Computed values

r²SCAN predicts that WCo4 (I4/m) has an E_form of 0.11 eV atom⁻¹.